First-principles data

CaAlGaTe4 in Ama2; r²SCAN; E_f: -0.87 eV per atom
triclinic Ba2SnPb3O6 (barium tin lead oxide) in P1, #1; BEEF-vdW; E_f: -1.78 eV per atom